{"formula": "trigonal ScGe2SbS5", "sg": "P3m1, #156", "case": "sheet, 1 layer", "xc": "DFT (LDA)", "remark": "doubtful", "ionization potential (IP) [eV]": 6.64}
{"formula": "orthorhombic InGaAlP3(010) surface", "sg": "Imm2, #44", "case": "4.0 Å film", "xc": "DFT-PBEsol", "ionization potential (IP) [eV]": 5.53}
{"formula": "GaAlN2", "case": "(110) film, about 10 Å thick ({100} on the underlying cubic axes), with Y for the outermost Al", "xc": "HSE06@PBE", "ionization potential (IP) [eV]": 5.59}
{"formula": "α-quartz SiO2(0001) surface", "case": "12.7 Å film", "xc": "PBEsol+D3(BJ)", "ionization potential (IP) [eV]": 8.36, "measured": "SiO2 (amorphous): ionisation energy = 9.4 eV"}
{"formula": "Hf2PSeSCl", "case": "sheet", "xc": "DFT-PBE", "remark": "doubtful", "ionization potential (IP) [eV]": 5.29}
{"formula": "rhombohedral In2Ga2AlP5(11-20) surface", "sg": "R3m, #160", "case": "4.0 Å film", "xc": "DFT (LDA)", "ionization potential (IP) [eV]": 5.81}
{"formula": "6H-ZnS(10-10) surface", "case": "4.4 Å film", "xc": "PBE0@PBE", "ionization potential (IP) [eV]": 6.10, "measured": "ZnS (phase not stated): ionisation energy = 7.5 eV"}
{"formula": "wurtzite InAs(10-10) surface", "sg": "P63mc, #186", "case": "11.3 Å film", "xc": "RPBE", "ionization potential (IP) [eV]": 4.70, "measured": "InAs (F-43m): ionisation energy = 5.3 eV (photoemission threshold)"}
{"formula": "tetragonal ZrO2(100) surface", "sg": "P42/nmc, #137", "case": "3.6 Å film", "xc": "DFT-PBE", "ionization potential (IP) [eV]": 6.06}
{"formula": "rhombohedral MgZnO2(10-10) surface", "sg": "R-3m, #166", "case": "4.4 Å film", "xc": "HSE06@PBE", "ionization potential (IP) [eV]": 5.65}
{"formula": "rhombohedral CdHgS2(11-20) surface", "sg": "R3m, #160", "case": "10.5 Å film", "xc": "DFT-PBE", "ionization potential (IP) [eV]": 5.77}
{"formula": "hexagonal InS", "sg": "P63/mmc, #194", "case": "sheet, 2 layers", "xc": "PBEsol+D3", "ionization potential (IP) [eV]": 6.11}
{"formula": "CuGaO2", "sg": "Pna21", "case": "(100) surface, 10.7 Å film", "xc": "BLYP", "ionization potential (IP) [eV]": 4.89}
{"formula": "monoclinic GeAs", "case": "sheet, 2 layers", "xc": "HSE06@PBE", "ionization potential (IP) [eV]": 5.10}
{"formula": "3C-AlN(110) surface", "case": "13.9 Å film", "xc": "DFT-PBEsol", "ionization potential (IP) [eV]": 5.69, "measured": "AlN (P63mc): ionisation energy = 9.5 eV (air-exposed epitaxial film, unchanged after sputter and anneal, synchrotron ARUPS)"}
{"formula": "orthorhombic InGaAlAs3(100) surface", "sg": "Imm2, #44", "case": "4.2 Å film", "xc": "DFT-HSE06", "ionization potential (IP) [eV]": 5.61}
{"formula": "quartz-type GeO2(0001) surface", "case": "9.6 Å film", "xc": "PW91", "ionization potential (IP) [eV]": 8.15}
{"formula": "trigonal B2NP(11-20) surface", "sg": "P3m1, #156", "case": "7.2 Å film", "xc": "DFT-PBEsol", "ionization potential (IP) [eV]": 4.93}
{"formula": "δ-GaSe", "sg": "P63mc, #186", "case": "sheet, 2 layers", "xc": "DFT (LDA)", "ionization potential (IP) [eV]": 5.65, "measured": "GaSe (phase not stated): ionisation energy = 5.4 eV"}
{"formula": "chalcopyrite ZnSiP2", "sg": "I-42d", "case": "(110) surface, 3.8 Å film", "xc": "HSE06@PBE", "ionization potential (IP) [eV]": 6.34}
{"formula": "monoclinic Sc5AlN6(100) surface", "sg": "C2/m, #12", "case": "13.2 Å film", "xc": "DFT-PBE", "ionization potential (IP) [eV]": 3.34}
{"formula": "orthorhombic SnSi3(001) surface", "sg": "Cmcm, #63", "case": "8.0 Å film, hydrogen-capped", "xc": "HSE06@PBE", "ionization potential (IP) [eV]": 5.01}
{"formula": "SiS2", "case": "sheet", "xc": "DFT-r2SCAN", "ionization potential (IP) [eV]": 6.86}
{"formula": "monoclinic CdBiS2Br(100) surface", "sg": "C2/m, #12", "case": "6.6 Å film", "xc": "HSE06@PBE", "ionization potential (IP) [eV]": 5.69}
{"formula": "rock-salt LiCl", "sg": "Fm-3m", "case": "(110) surface, 14.3 Å film", "xc": "PBE+D3(BJ)", "ionization potential (IP) [eV]": 6.69}
{"formula": "rhombohedral Al2NP(11-20) surface", "sg": "R3m, #160", "case": "6.9 Å film", "xc": "DFT-PBE", "ionization potential (IP) [eV]": 5.29}
{"formula": "CsCd4As3", "sg": "R-3m", "case": "(11-20) surface, 9.0 Å film", "xc": "DFT-PBEsol", "ionization potential (IP) [eV]": 3.99}
{"formula": "Sc2In3AlN6", "sg": "C2/m", "case": "(010) surface, 9.6 Å film", "xc": "DFT-HSE06", "ionization potential (IP) [eV]": 4.42}
{"formula": "tetragonal BaSrCl4(101) surface", "sg": "P4/mmm, #123", "case": "12.3 Å film", "xc": "PBEsol+D3", "ionization potential (IP) [eV]": 6.96}
{"formula": "β-TaNO", "sg": "P21/c", "case": "(001) surface, 10.1 Å film", "xc": "HSEsol", "ionization potential (IP) [eV]": 7.73}
{"formula": "cubic SrF2(111) surface", "sg": "Fm-3m, #225", "case": "16.6 Å film", "xc": "DFT-r2SCAN", "ionization potential (IP) [eV]": 8.15, "measured": "SrF2 (Fm-3m): ionisation energy = 10.96 eV (printed as work function, counted from valence band top)"}
{"formula": "GaSb", "case": "(110) film, about 11 Å thick", "xc": "SCAN", "ionization potential (IP) [eV]": 4.65}